DFT results

WC run on orthorhombic Cs₂AsPS₆ (Imm2, orthorhombic) finished: isotropic shear modulus μ (Hill approximation) = 6.43 GPa, highest Gamma-point phonon wavenumber of the calculated cell = 646.0 1/cm
hybrid DFT (HSE06) run on NbMo (P4/nmm), (100) surface, 6.8 Å film finished: computed energy gap = 0.0 eV